[DFT-r2SCAN] La(CN₂)F in Cmcm, #63: average vibrational frequency of the lanthanum atoms = 128 1/cm, average vibrational frequency of the carbon atoms = 876 1/cm, average vibrational frequency of the nitrogen atoms = 581 1/cm, average vibrational frequency of the fluorine atoms = 213 1/cm
[DFT-r2SCAN] ZnSeF in C2, #5: average vibrational frequency of the zinc atoms = 167 1/cm, average vibrational frequency of the selenium atoms = 152 1/cm, average vibrational frequency of the fluorine atoms = 266 1/cm